First-principles data

Cu2HgSnS2Te2 (space group Fmm2), Na substituting for Hg, 1 in 4
functional: r²SCAN
a: 8.367 Å
length of lattice vector b: 8.374 Å
unit-cell edge length c: 11.71 Å
doped-site bond distance d_avg, averaged over the 4 nearest neighbours: 2.793 Å
relative change in volume per atom: -0.005 %

Mg2ZnSi, (010)-cut slab, ~8 Å thick, indexed on the ordered crystal's axes
functional: PBEsol
a: 3.986 Å
length of lattice vector b: 9.538 Å
average nearest-neighbor distance ⟨d_NN⟩: 2.549 Å
thickness d from the bottommost to the topmost atom: 6.066 Å

V2W (space group Fd-3m), substitutional Cr on the vanadium site, on 1 of 16 sublattice sites
functional: r²SCAN
a: 6.949 Å
doped-site bond distance d_avg, averaged over the 6 nearest neighbours: 2.425 Å
relative change in volume per atom: -0.547 %

YInAl4N6 (space group Cm)
functional: r²SCAN
a: 5.695 Å
length of lattice vector b: 9.943 Å
unit-cell edge length c: 5.146 Å

SrMg2Zn2In2 (space group R-3m)
functional: r²SCAN
a: 4.628 Å
unit-cell edge length c: 27.41 Å

Ba7Sr4Ca (space group P-3m1), Y substituting for Sr (site 1 of 2), 1 in 16
functional: r²SCAN
remark: doubtful: the cells may be in different spin or electronic states, so their differences needn't come from the stated change
a: 6.965 Å
unit-cell edge length c: 17.14 Å
doped-site bond distance d_avg, averaged over the 8 nearest neighbours: 4.117 Å
relative change in volume per atom: -0.305 %

ordered Hg0.5Zn0.5Se0.5Te0.5 (space group P-4m2), substitutional Li on the Zn site (next to 4 Se), on 1 of 8 sublattice sites
functional: r²SCAN
a: 4.318 Å
unit-cell edge length c: 12.33 Å
doped-site bond distance d_avg, averaged over the 4 nearest neighbours: 2.543 Å
relative change in volume per atom: -0.136 %

TiAl3 (space group I4/mmm), substitutional Au on the Al site (site 5 of 5), 2.08% Au doping
functional: r²SCAN
a: 3.857 Å
unit-cell edge length c: 33.59 Å
doped-site bond distance d_avg, averaged over the 12 nearest neighbours: 2.819 Å
relative change in volume per atom: 0.148 %

MgPd5Zn2 (space group I4/mmm)
functional: r²SCAN
a: 4.111 Å
unit-cell edge length c: 13.81 Å
crystal density: 9.778 g/cc
average nearest-neighbor distance ⟨d_NN⟩: 2.638 Å
minimum atomic pair distance r_min: 2.591 Å

Sc2In3GaN6 (space group Cm)
functional: r²SCAN
a: 10.14 Å
length of lattice vector b: 4.576 Å
unit-cell edge length c: 6.385 Å

ordered In0.75Ga0.25P0.25As0.75 (space group P3m1)
functional: r²SCAN
a: 4.196 Å
unit-cell edge length c: 13.83 Å

ordered Ga3.5Al0.5N3P (space group Cm)
functional: r²SCAN
a: 12.45 Å
length of lattice vector b: 3.338 Å
unit-cell edge length c: 11.52 Å

Y2Ni3TlGe4 (space group P-4m2)
functional: r²SCAN
remark: doubtful: the k-mesh, or the interpolation on it, may be too coarse
a: 4.110 Å
unit-cell edge length c: 10.30 Å

MgMoF6 (space group R-3)
functional: PBEsol
a: 5.551 Å
unit-cell edge length c: 13.62 Å

GdTaO4 (space group P2/c), Cd substituting for Gd, 1 in 4
functional: PBEsol
a: 5.129 Å
length of lattice vector b: 5.546 Å
unit-cell edge length c: 5.301 Å
doped-site bond distance d_avg, averaged over the 8 nearest neighbours: 2.439 Å
relative change in volume per atom: 0.503 %

Mg2Rh, (110)-cut slab, around 11 Å in thickness
functional: PBEsol
a: 4.472 Å
length of lattice vector b: 10.07 Å
average nearest-neighbor distance ⟨d_NN⟩: 2.632 Å
thickness d from the bottommost to the topmost atom: 9.049 Å

Ta2Nb2Ru (space group C2/m)
functional: r²SCAN
a: 7.893 Å
length of lattice vector b: 4.555 Å
unit-cell edge length c: 5.392 Å
crystal density: 12.73 g/cc
average nearest-neighbor distance ⟨d_NN⟩: 2.766 Å
mean Nb–neighbor distance (8 nearest neighbors): 2.796 Å

Ga3Al3P2As4 (space group Pmm2)
functional: r²SCAN
a: 3.962 Å
length of lattice vector b: 11.89 Å
unit-cell edge length c: 5.599 Å

Mg2Pd8Zn (space group Cmmm), substitutional Li on the Mg site, on 1 of 6 sublattice sites
functional: r²SCAN
a: 5.603 Å
length of lattice vector b: 5.608 Å
unit-cell edge length c: 10.79 Å
doped-site bond distance d_avg, averaged over the 12 nearest neighbours: 2.764 Å
relative change in volume per atom: -0.687 %

V2WMo2 (space group R-3m)
functional: r²SCAN
a: 4.350 Å
unit-cell edge length c: 13.42 Å
crystal density: 10.82 g/cc
average nearest-neighbor distance ⟨d_NN⟩: 2.655 Å
minimum atomic pair distance r_min: 2.655 Å

PdRh2Se4 (space group Fd-3m), Ru substituting for Rh, 12.5% Ru
functional: r²SCAN
a: 10.40 Å
doped-site bond distance d_avg, averaged over the 6 nearest neighbours: 2.480 Å
relative change in volume per atom: -0.099 %

CoPt3, (111)-cut slab, around 11 Å in thickness
functional: PBEsol
a: 5.417 Å
average nearest-neighbor distance ⟨d_NN⟩: 2.657 Å
thickness d from the bottommost to the topmost atom: 8.840 Å

MoIn2SbO8 (space group Cmmm)
functional: r²SCAN
remark: not the ground state
a: 6.654 Å
length of lattice vector b: 6.855 Å
unit-cell edge length c: 6.402 Å

LuTlS2 (space group R-3m)
functional: r²SCAN
a: 3.929 Å
unit-cell edge length c: 22.54 Å
observed: a = 3.98, c = 22.59 Å (alpha-NaFeO2 type)